Calculated properties

We ran PBEsol on neutral palladium on the copper site (site 2 of 2) in PdCu₃ in #123 (-2% biaxial (001) strain, 32-atom supercell, Pd-rich conditions) and found that its E_f is 0.2 eV.
When a neutral tin vacancy in Sn₂CSi₅ in #35 (32-atom cell, chemical potentials of the pure elements) is calculated with PBEsol, the E_f is 1.4 eV.
We ran LDA on a neutral lithium interstitial defect in Se in #152 (27-atom cell, chemical potentials of the pure elements) and found that its E_f is -0.6 eV.
We ran PBE+D3(BJ) on a neutral platinum vacancy in 1T-PtSe₂ in #164 (-1.5% biaxial (0001) strain, 27-atom supercell, Pt-rich conditions) and found that its E_f is 2.5 eV.
When a neutral Si vacancy (next to 4 Ni) in CoNi4Si10 in Immm (30-atom cell, from the pure elements) is calculated with r2SCAN (remark: doubtful: it includes the strain energy of another functional's geometry), the E_f is 1.2 eV.
When a neutral copper vacancy (site 1 of 2) in ordered Mg₀.₇₅Cd₀.₂₅Cu₂ in #115 (24-atom cell, chemical potentials of the pure elements) is calculated with r2SCAN, the E_f is 1.1 eV.
We ran PBE on neutral germanium on the silicon site (site 3 of 3) in GeSi₃C₃Sn in #156 (32-atom cell, chemical potentials of the pure elements) (remark: doubtful: it includes the strain energy of another functional's geometry) and found that its E_f is 1.1 eV.
When a neutral chromium vacancy in TaMo₂CrN₄ in #187 (32-atom cell, chemical potentials of the pure elements) is calculated with TPSS (remark: doubtful: it includes the strain energy of another functional's geometry), the E_f is 1.8 eV.